formula & space group & method & remark & lattice constant a [Å] & lattice constant c [Å] & density [g/cm³] & mean distance to the nearest neighbour [Å] \\
\hline
Ti8Fe6IrRh & I4/mmm & r2SCAN & doubtful & 4.240 & 24.19 & 7.737 & 2.572 \\